Calculated properties

TiO$_2$(001) (anatase, initially bare) after HBr adsorption to a surface coverage of 7.0 per square nanometer, removal of one surface atom as TiBr4(g), 1.28 nm² surface cell
functional: HSE06//r2SCAN+rVV10
remark: not checked against measurements; a rebuilt layer, which a real surface needn't reach; an upper bound; the starting surface has a lower form
removal energy (at the easiest site found, with any ligands taken from the surface): 1.26 eV

polar orthorhombic (Pca21) ZrO2 with Ba on 6.25% of the cation sites and Nb on 12.5% of the cation sites, stress-free, one quasi-random Zr26Nb4Ba2O64 cell
functional: DFT-LDA
mean static permittivity (at fixed strain): 27.5
static permittivity along the long axis a (at fixed strain): 24.4
static permittivity along b (at fixed strain): 30.2
static permittivity along the polar axis c (at fixed strain): 27.8

substitutional Nb at the Hf site in an amorphous HfO$_2$ stack between TiN(001) electrodes, interface 1, 2.1 Å from the electrode's outermost plane, site bonded to 1 N and 5 O, 8.6×10¹³ /cm²
functional: GGA-PBEsol
remark: one site in one model
number of Bader electrons that the electrode gains from the defect: -0.25
Bader charge of the Nb atom: 2.08 e

isolated silver adatom on the (111) surface of iridium subjected to 1.5% tensile biaxial strain
functional: transition-state theory on RPBE with r2SCAN+rVV10's prefactor
remark: not checked against measurements
rate per path of hopping in the easiest direction (25 °C): 3.9e+10 s⁻¹

gas-phase protolysis Co(tmeda)Cl2 + CH3CH(CH3)OH → Co(CH3CH(CH3)O)(tmeda)Cl + HCl, tmeda: tetramethylethylenediamine
functional: PW6B95-D3(BJ)//ωB97X-D3(BJ)
remark: the same calculation in ωB97M-V missed its lab check on transition metals' reaction enthalpies
reaction enthalpy at 298 K: 88.2 kJ/mol

C on O's site in a stack of amorphous HfO2 and amorphous SiO2 between TiN(001) electrodes with 1.7 more O per nm², in the electrode's outer plane at interface 2 (with the amorphous SiO2), at a site bonded to 1 Si + 1 Ti, 8.6×10¹³ per cm²
functional: GGA-PBEsol
remark: one site in one model; the defect moves or rebonds away from this site; includes a wider rearrangement of the stack; only its sign was checked against measurements
shift of the electron barrier (positive if the effective work function rises): 0.06 eV

amorphous In-Ga oxide (In:Ga = 3:1), In atom (bonded to 6 O; 3.83 Å from the defect) at an O vacancy (charge 0; the missing O was bonded to 3 In and 1 Ga; nearest metals In at 1.8 Å, In at 2.0 Å, Ga at 2.1 Å, In at 2.7 Å and Ga at 3.7 Å)
functional: r²SCAN
remark: not checked against measurements; a learned potential made the glass; it may ionize in a larger cell; with the core hole its sign may differ
initial-state In 1s binding-energy shift (relative to its element's mean in the defect-free film): -0.31 eV
initial-state In 1s binding-energy shift (relative to the same atom without the defect): -0.10 eV

a-InGaZnO (In:Ga:Zn = 5:1:3), O atom (bonded to 3 In at 2.05 to 2.26 Å), defect-free, melt-quenched sample 5
functional: HSE06 on r2SCAN geometries
remark: such values missed their lab check; a learned potential made the glass
quadrupole coupling C_Q of ¹⁷O: 5.05 MHz

zinc-blende CdTe, Co substituting for Cd (CoCd)
functional: r2SCAN+rVV10
distance from the Co atom to its nearest neighbour, Te (charge 0): 2.62 Å
displacement of the Co atom from the lattice site (charge 0): 0.06 Å
distance from the Co atom to its nearest neighbour, Te (charge -1): 2.58 Å
displacement of the Co atom from the lattice site (charge -1): 0.08 Å

gaseous Y(OAc)3, name: tris(acetato)yttrium
functional: binary-encounter-Bethe (BEB) theory on G0W0 levels//ωB97X-D3(BJ)
remark: not checked against measurements
electron-impact ionization rate coefficient (Maxwellian electrons, kT = 2 eV): 3.3e-16 m³/s
electron-impact ionization rate coefficient (Maxwellian electrons, kT = 3 eV): 3.4e-15 m³/s
electron-impact ionization rate coefficient (Maxwellian electrons, kT = 5 eV): 2.6e-14 m³/s
electron-impact ionization rate coefficient (Maxwellian electrons, kT = 10 eV): 1.6e-13 m³/s

monoclinic ZrO$_2$ (space group P2$_1$/c), Sr–F complex (SrZr–FO), charge 0, spin 1/2, on the O site with 3 Zr at a mean 2.09 Å, about C1 symmetry, nucleus: Zr with 7 O at 2.03 to 2.44 Å, 2.05 Å from the atom with the most spin
functional: PBEsol on HSE06 geometries
remark: this charge is never the stable one; the isotropic part lacks core polarization
axial ⁹¹Zr hyperfine coupling b (A∥ = a + 2b): 0.64 MHz

N-decorated O vacancy near the interface of amorphous HfO$_2$ on amorphous Al$_2$O$_3$, 0.1 Å into the a-Al$_2$O$_3$ from interface 1
functional: HSE
remark: one site in one model; its depth differs with its charge; this method missed its lab check
isotropic N-14 hyperfine coupling of the atom with the most spin (charge state +2): 29.6 MHz

hafnium zirconium oxide (HfZrO$_4$) (space group Pc), H–La complex ($\mathrm{H_{i}}$–$\mathrm{La_{Hf}}$), orthorhombic (polar), alternately stacked (001) planes of Hf and Zr, defect charge -2, C1 point symmetry
functional: RPBE at r2SCAN's lattice
bond length H-Zr (at the defect): 2.013 Å

a-InGaZnO (In:Ga:Zn = 3:2:1), O atom (neighbours Ga at 1.86 Å (which has 5 O), Ga at 1.90 Å (5 O), In at 2.27 Å (6 O)), non-defective cell, melt-quench realization 8, spectrum broadened by 1 eV, photon energies calibrated using the experimental ZnO peak
functional: r2SCAN with half a core hole
remark: such values missed their lab check; a learned potential made the glass
onset of the O K-edge absorption (where the cross-section reaches 0.25 Mb): 531.65 eV
centroid of the O K-edge absorption (over 528 to 548 eV): 539.25 eV
peak energy of the O K-edge absorption (1st of 4 peaks): 533.9 eV
peak energy of the O K-edge absorption (2nd of 4 peaks): 535.3 eV
peak energy of the O K-edge absorption (3rd of 4 peaks): 537.5 eV
peak energy of the O K-edge absorption (4th of 4 peaks): 547.3 eV

a-Ga-Zn-O (cation ratio Ga:Zn = 1:5), O atom (neighbours Zn at 1.98 Å (which has 4 O), Zn at 2.02 Å (4 O), Zn at 2.10 Å (3 O), Zn at 2.16 Å (4 O), Zn at 2.30 Å (4 O); 2.86 Å from the defect) at an O vacancy (charge 0; the missing O was bonded to 4 Zn; nearest metals Zn at 1.5 Å, Zn at 1.5 Å, Zn at 1.9 Å, Zn at 2.4 Å and Zn at 3.4 Å)
functional: LAK ΔSCF on r2SCAN geometries
remark: not checked against measurements; a learned potential made the glass
core-level O 1s binding-energy shift (relative to its element's mean in the defect-free film): -0.26 eV

barium tin oxide (BaSnO$_3$) (space group Pm$\bar{3}$m), (110) face, Pm-3m perovskite, slab thickness 17.5 Å, stepped cut, 5.84 × 8.27 Å lateral supercell, O lying 1.24 Å under the outermost atom
functional: r²SCAN
remark: may depend on the slab's thickness
Bader charge: -1.35 e
shortest O-Sn distance: 2.075 Å